SrAs3 [C2/m] by HSE06 => DOS near EF (about ±0.4 eV) 0.043 states/eV per atom